Calculations on Al(C2H5)3I* dissociation into Al(C2H5)2I* and C2H5* on the Al/Sc-terminated Al3Sc(111) surface with harmonic transition-state theory on r²SCAN+rVV10//rev-vdW-DF2 (remark: the same calculation in rev-vdW-DF2 missed its lab check on barriers; an adsorbate has partly split; no saddle, as the path falls straight to the products) yield a log10 of the backward rate constant in s⁻¹ (300 °C, per site at unit coverages) of 1.8. Calculations on the La-Hg compound LaHg3 (P63/mmc, No. 194) (geometry optimized at the r²SCAN level) with HSE06 + Boltzmann transport with a constant mean free path (remark: the same calculation in r2SCAN missed its lab check; the mean Hall coefficient's sign depends on the scattering that is assumed) yield an ordinary weak-field Hall coefficient at 295 K (negative if electron-like) (field along a) of -0.969 ×10⁻¹⁰ m³/C, an ordinary weak-field Hall coefficient at 295 K (negative if electron-like) (field along c) of 2.80 ×10⁻¹⁰ m³/C and an ordinary weak-field Hall coefficient at 295 K (negative if electron-like) (averaged over directions) of 0.287 ×10⁻¹⁰ m³/C. Calculations on an O atom (of a hydroxyl; neighbours Zn at 2.25 Å (which has 5 O), In at 2.33 Å (6 O), In at 2.48 Å (5 O); H at 0.969 Å; 0.97 Å from the defect) at interstitial H (charge +1; as a hydroxyl; nearest metals Zn at 2.6 Å, In at 2.8 Å, Zn at 2.8 Å, In at 2.9 Å and Ga at 3.0 Å) in amorphous In-Ga-Zn oxide (In:Ga:Zn = 5:1:3) (1 eV broadening, energy scale calibrated to ZnO's measured peak) with r²SCAN with half a core hole (remark: such values missed their lab check; a learned potential made the glass; includes a lasting rearrangement of the glass) yield an onset of the O K-edge absorption (where the cross-section reaches 0.25 Mb) of 532.89 eV, a centroid of the O K-edge absorption (over 528 to 548 eV) of 539.51 eV, a peak energy of the O K-edge absorption (1st of 3 peaks) of 535.0 eV, a peak energy of the O K-edge absorption (2nd of 3 peaks) of 538.5 eV and a peak energy of the O K-edge absorption (3rd of 3 peaks) of 543.7 eV. With r²SCAN+rVV10, we obtain for the reaction Si-CH3 + HCl → Si-Cl + CH4 of one molecule with one Si-CH3 bond in amorphous SiC:H dielectric whose H atomic fraction is 42% (represented by Si40C44H60) (at one 1.89 Å bond picked for a low product, with the attacked Si bonded to 4 C, and the leaving C to 3 H and 1 Si at angles of 104°, 109° and 122° to the bond, in the product) (remark: the glass is a bond-switching model) a Bader charge of the attacked Si of 2.80 e and a Bader charge of the molecule's Cl of -0.78 e. Calculations on the reaction [C2H3O2]* + MoCl5 → Cl* + [C2H3O2]MoCl4* at a full inhibitor layer of acetic acid (bound by AcOH + OH* → C2H3O2* + H2O; 4.5 per nm²) on hydroxylated monoclinic ZrO2(-111) facet bearing 4.5 bridging OH groups per square nanometer (1.33 nm² slab cell, gas phase at 10 Pa) with transition-state theory on optB88-vdW//r²SCAN+rVV10 (remark: not checked against measurements; an unconfirmed saddle; other bonds change too; with estimated vibrations) yield a log10 of the rate constant of the reaction from the adsorbed state in s⁻¹ (400 °C) of 5.2. With LAK + Boltzmann transport, we obtain for clean Al-terminated ScAl(100) surface (CsCl-type structure) (1×1 surface unit cell) (remark: the same calculation in r2SCAN missed its lab check on pure metals) a diffuseness 1 - p of electron scattering (share of drift momentum lost, 0 if specular) of 0.023, an added resistivity times thickness per surface of a thick film of 0.85 μΩ cm nm, a diffuseness 1 - p of electron scattering (share of drift momentum lost, 0 if specular) (before relaxation) of 0.081 and an added resistivity times thickness per surface of a thick film (if it were fully diffuse) of 36.74 μΩ cm nm. Calculations on the Ni-Bi compound NiBi2 (C2/m, No. 12) (crystal structure from r²SCAN, cell edges b, c, a in order of increasing length) with PBEsol + Boltzmann transport with a constant mean free path (remark: the same calculation in r2SCAN missed its lab check; the mean Hall coefficient's sign depends on the scattering that is assumed) yield an ordinary weak-field Hall coefficient at 295 K (negative if electron-like) (averaged over directions) of -1.63 ×10⁻¹⁰ m³/C. With r2SCAN, we obtain for an In atom (bonded to 5 O; 3.24 Å from the defect) at an O vacancy (charge +2; the missing O was bonded to 1 In and 2 Ga; nearest metals Ga at 1.7 Å, Ga at 1.9 Å, In at 2.2 Å, In at 3.2 Å and Ga at 3.5 Å) in amorphous In-Ga mixed oxide with a molar In-to-Ga ratio of 1:2 (remark: not checked against measurements; a learned potential made the glass; without the cell's charged background, about 0.2 eV higher per unit of positive charge; with the core hole its sign may differ) an initial-state In 1s binding-energy shift (relative to its element's mean in the defect-free film) of 0.37 eV and an initial-state In 1s binding-energy shift (relative to the same atom without the defect) of 0.10 eV. Calculations on the gas-phase protolysis Al(CH3CH(CH3)O)(CH3)2 + HCl → Al(CH3CH(CH3)O)(CH3)Cl + CH4 with r²SCAN-D4//ωB97X-D3(BJ) (remark: the same calculation in ωB97M-V missed its lab check on activation energies) yield an activation enthalpy at 298 K (from separated reactants, singlet path) of -12.2 kJ/mol. With HSE06, we obtain for a Si_Al center in rhombohedral perovskite LaAlO3 a distance from the Si atom to its nearest neighbour, O (charge +1) of 1.81 Å and a displacement of the Si atom from the lattice site (charge +1) of 0.00 Å. With rev-vdW-DF2//r²SCAN+rVV10, we obtain for the reaction RuO4 → RuO3* + O* at a full inhibitor layer of 1,2,4-triazole (bound by triazole → C2H2N3* + ½ H2; 5.6 per nm²), less one molecule per cell, on bare TiN(100) slab (supercell area of 1.78 nm²) (remark: not checked against measurements; from a constrained structure, not a true saddle) a transition-state energy (relative to the separated reactants) of -3.73 eV, an activation barrier (from the adsorbed state) of 0.58 eV and a shift of the transition-state energy by the inhibitor (inhibited less uninhibited surface, each at its best site) of 1.88 eV. Calculations on a P atom (in C4H10O3P; bonded to 3 O and C) of reacted BuPO3H2 (split into C4H10O3P (on Si) and H (on O)) on dried a-SiO2 with strained, exposed Si atoms and 1.4 free OH groups per nm² (coverage 0.69 × 10¹⁴ cm⁻²) with HSE06 ΔSCF on r²SCAN+rVV10 geometries (remark: not checked against measurements; one small patch, and a learned potential made the glass; the surface is metastable, as it has a lower form; other products may be lower) yield a core-level P 2p3/2 binding-energy shift (relative to P bonded to 3 O and C in gaseous BuPO3H2) of 0.40 eV. With harmonic transition-state theory on r²SCAN+rVV10//rev-vdW-DF2, we obtain for the reaction Ru(dmbd)(CO)3* + O* → Ru(CO)3* + CH3C(CH2)C(CH2)(CH3)O* on Ru(0001) precovered with 5.0 O per nm² (1.59 nm² cell, dmbd: 2,3-dimethylbutadiene) (remark: the same calculation in rev-vdW-DF2 missed its lab check on clean surfaces' barriers; only an estimate, as no saddle converged; may be too fast, as any rise to the separated fragments isn't counted) a log10 of the forward rate constant in s⁻¹ (200 °C, per site at unit coverages) of -23.2, a log10 of the forward rate constant in s⁻¹ (300 °C, per site at unit coverages) of -16.4 and a log10 of the forward rate constant in s⁻¹ (400 °C, per site at unit coverages) of -11.5. With DD-PBE0, we obtain for the N-for-O substitution in amorphous In-Zn oxide with 1 In to every 5 Zn (at the oxygen site bound to zinc at 1.98 and 2.01 Å and to indium at 2.16 and 2.23 Å prior to defect formation) (remark: a learned potential made the glass; not checked against measurements, and a related check on crystals missed; one site in one model) a reaction energy of filling the O vacancy (negative if favourable) (from ½N2, charge 0 when empty and -1 when filled, Fermi level at the conduction band minimum) of 0.05 eV and a reaction energy of filling the O vacancy (negative if favourable) (from ½N2, charge +2 when empty and -1 when filled, Fermi level at the conduction band minimum) of -0.68 eV. With PBEsol at r²SCAN's lattice, we obtain for interstitial C in monoclinic HfO2 (P21/c) (charge +2, C1 symmetry, local vibrational mode: the 2nd highest of 3, an asymmetric O-C-O stretch) (remark: its lab check passed, but had no case like this) a harmonic wavenumber of 1153 cm-1. With HSE06, we obtain for a near-interface Ge dangling-bond defect backed by one Ge and two Si at SiO2 on relaxed Si0.75Ge0.25(001) (at a depth of 0.9 Å in the Si0.75Ge0.25 from interface 1) (remark: one site in one model; this method failed its lab check on Si and SiC) a transition level above valence band of Si0.75Ge0.25 (0/-1) of 0.48 eV. With HSE06, we obtain for vanadium at the silicon position in beta-Si3N4 (P63/m, No. 176) (remark: less sure for a partly filled d or f shell; the host's gap may be too narrow; this method missed its lab check) a transition level above valence band (+1/0) of 1.14 eV, a transition level below conduction band (+1/0) of 4.63 eV, a transition level above valence band (0/-1) of 2.70 eV, a transition level below conduction band (0/-1) of 3.07 eV, a transition level above valence band (-1/-2) of 5.09 eV and a transition level below conduction band (-1/-2) of 0.68 eV. Calculations on a Ga vacancy with added 2 H near the interface of amorphous SiO2 on amorphous InGaZnO4 (model 2) (depth in a-InGaZnO4 = 2.4 Å, relative to interface 1) with HSE06 (remark: one site in one model) yield a net spin moment (charge state -1) of 0.00 μB. With PBEsol on r²SCAN geometries, we obtain for slip by 1/2[1-11] on (011) in CuAl2 (I4/mcm) (between atomic planes 1.19 Å apart) (remark: not checked against measurements) a unstable stacking fault energy (relaxed only along the normal) of 957 mJ/m². Calculations on Os on Pt's site in free-standing monolayer 1T-PtSe2 with dielectric-dependent range-separated hybrid r²SCAN (remark: such values missed their lab check) yield a transition level above valence band (-1/-2) of 2.63 eV, a transition level below conduction band (-1/-2) of -0.15 eV and a transition level relative to the vacuum level (-1/-2) of -3.81 eV. With rev-vdW-DF2, we obtain for F-for-S substitution in a freestanding 1T-phase PtS2 monolayer (remark: not checked against measurements) a formation energy when neutral (from F2 gas and α-S) of -0.66 eV. Calculations on Cl on C's site next to interstitial O in 4H-SiC (P63mc) (4H polytype, charge 0, spin 1/2, on the quasi-cubic site of C, about Cs symmetry, nucleus: C with 4 Si at 1.87 to 1.89 Å, 4.34 Å from the atom with the most spin, mean of 2 alike) with DD-PBE0 on HSE06 geometries yield an isotropic ¹³C hyperfine coupling a of 32.7 MHz, an axial ¹³C hyperfine coupling b (A∥ = a + 2b) of 1.05 MHz and a net spin on the atom (in its Voronoi cell) of 0.014 electrons. Calculations on the Al_Mo defect 1.5 Å beneath the Si-terminated (110) surface of Mo3Si with rev-vdW-DF2 (remark: this method missed its lab check on pure metals) yield a substitution energy (Al taken from solid Al, Mo returned to solid Mo) of 0.53 eV and a segregation energy (from the like site 4.1 Å deep, negative if this site is favored) of -0.21 eV. With ωB97X-D3(BJ), we obtain for the reactant complex of the gas-phase ligand exchange Ru(EtCp)(dmpd) + AlH3 → RuH(EtCp) + AlH2(dmpd) (singlet; dmpd: 2,4-dimethylpentadienyl) a Al-C distance (bond that the reaction forms) of 2.72 Å and a Al-C Mayer bond order (bond that the reaction forms) of 0.23.